Within r2SCAN+rVV10, Cmc21 BaMgF4(010) on R3c BiFeO3(11-20) is found to have a work of separation of 0.75 J/m², a shortest distance across of 2.35 Å and an interface dipole of 0.21 eV.
the ScAlN2(010) [wurtzite (10-10)]/Ca4As2O(001) interface was studied in r2SCAN+rVV10 with HSE06 band edges, where its valence offset (film less substrate) equals -1.93 eV and its conduction offset (film less substrate) equals 0.42 eV.
Within r2SCAN+rVV10, TiN(100) with a TaS3(10-1) overlayer is found to have a work of separation of 0.81 J/m², a shortest distance across of 2.48 Å and a contact potential of 2.06 eV.
Within r2SCAN+rVV10, SrMg2Bi2(0001) with a FeNi(101) overlayer is found to have a shortest distance across of 2.39 Å and an interface dipole of 1.81 eV.
Within r2SCAN+rVV10, SrV2O6(001) with a HoMg(100) overlayer (remark: this method failed a lab check: work of separation) is found to have a work of separation of 2.77 J/m².
Within r2SCAN with HSE06 band edges, InAlP2(001) contacted by Tl (remark: this method failed a lab check: a barrier's change between two contacts on one III–V crystal; this method failed a lab check: a barrier's change between two nitrides or other such compounds on Si or Ge) is found to have an electron barrier of 1.40 eV and a hole barrier of 0.83 eV.
InGaP2(001) contacted by Pd2Ga was studied in r2SCAN, where its interface energy equals 0.74 J/m².
Within r2SCAN, Hf on ZnS(110) is found to have an interface energy of -0.71 J/m².
Within r2SCAN+rVV10, InP(111)A with an AlSb(111)B overlayer, coincidence cell 3 is found to have a work of separation of 2.34 J/m², a shortest distance across of 2.39 Å and an interface dipole of 0.50 eV.
Within r2SCAN+rVV10, Au(001) on Mo2N(100) (anti-anatase structure) is found to have a work of separation of 2.85 J/m², a work of adhesion (at most twice the metal's surface energy) of 2.79 J/m², a contact angle of 0 degrees and a spacing of 2.26 Å.
Within r2SCAN with HSE06 band edges, YSi on Si(111), with segregated F (remark: this method failed its lab check) is found to have an electron barrier of 0.54 eV and a hole barrier of 0.58 eV.
Within r2SCAN+rVV10, P4mm BaTiO3(100) on I-42m Cu2CdGeTe4(001) is found to have a shortest distance across of 1.92 Å.